Simulation summary

With DFT-r2SCAN, we obtain for γ′-Fe3NiN a density of electronic states g(E) within roughly 0.4 eV on either side of the Fermi level of 0.741 states/eV per atom, a spin polarisation near the Fermi level of -76.98 %, a G_VRH of 53.86 GPa, a Young's modulus (Voigt–Reuss–Hill average) of 148.5 GPa, an elastic stiffness c11 of 308.8 GPa and an elastic stiffness c12 of 152.3 GPa.
Calculations on a neutral H interstitial in Cu3Al [P63/mmc] (24-atom cell) with DFT (LDA) yield a density of electronic states g(E) within roughly 0.4 eV on either side of the Fermi level of 0.284 states/eV per atom.
With DFT-PBEsol, we obtain for the (110) surface of Mn4FePtNi4 [P4mm] (4.1 Å film) an average nearest-neighbor distance of 2.402 angstrom, a slab thickness between the outermost nuclei of 2.454 angstrom and a shortest nearest-neighbor distance of 2.370 angstrom.
Calculations on the (100) surface of TiV6Mn2 [C2/m] (8.8 Å film) with DFT-HSE06 yield a density of electronic states g(E) within roughly 0.2 eV on either side of the Fermi level of 0.713 states/eV per atom.
Calculations on KAu2PSe4 [I222] with DFT-HSE06 yield a median optical transition energy E_med of 5.560 eV.
With vdW-DF3-opt1, we obtain for Sr2BaBN3 [P4/mmm] an average volume per atom of 19 Å³/atom.
Calculations on the (010) surface of α-PbO2 [Pbcn] (8.9 Å film) with r2SCAN+rVV10 yield an electron affinity of 7.1 eV.
With optB88-vdW, we obtain for ScNiZnAl [Imm2] a density of electronic states g(E) within roughly 0.4 eV on either side of the Fermi level of 0.471 states/eV per atom.
Calculations on MoPt4(100) surface [I4/m] (film thickness 12.4 Å) with DFT-r2SCAN yield a density of electronic states g(E) within roughly 0.2 eV on either side of the Fermi level of 0.717 states/eV per atom.
Calculations on VB3(11-20) surface [R-3m] (film thickness 4.4 Å) with DFT-PBEsol yield a surface energy γ of 3.5 J m⁻².
With rev-vdW-DF2, we obtain for Cu2MoCl6 [R-3] a ΔEf of -0.8 eV per atom.
With HISS, we obtain for Ba2LaRuS3O3 [Fmm2] (remark: doubtful: it includes the strain energy of another functional's geometry) a ΔE_mix vs. Fm-3m Ba2LaRuO6 and Fm-3m Ba2LaRuS6 of 65.48 meV per atom.
Calculations on Hf6ZnSn2(10-10) surface [P-62m] (film thickness 19.8 Å) with MS1 (remark: doubtful: it includes the strain energy of another functional's geometry) yield a surface energy γ of 1.9 J m⁻².
Calculations on neutral Sc on the Al site (Sc_Al) in Sc3RuAl2 [P4/mmm] (24 atoms per supercell, pure elements as reference) with WC (remark: doubtful: it includes the strain energy of another functional's geometry) yield a defect formation enthalpy ΔHf of 1.5 eV.
With DFT-r2SCAN, we obtain for BeZn2S3(010) surface [Imm2] (film thickness 21.9 Å) an electron affinity of 2.8 eV.
Calculations on VPd5(010) surface [Cmmm] (film thickness 5.7 Å) with DFT-HSE06 (remark: doubtful) yield a work function of 4.9 eV.